Calculated properties

- cubic yttrium sesquioxide, Si–N complex (Si_Y–N_O), charge +3, spin 1/2, on the Y site with 6 O at a mean 2.28 Å, about C1 symmetry, nucleus: Y with 6 O at 2.18 to 2.47 Å, 3.37 Å from the atom with the most spin: PBEsol on HSE06 geometries (remark: the isotropic part lacks core polarization) isotropic ⁸⁹Y hyperfine coupling a -7.29 MHz, axial ⁸⁹Y hyperfine coupling b (A∥ = a + 2b) -1.06 MHz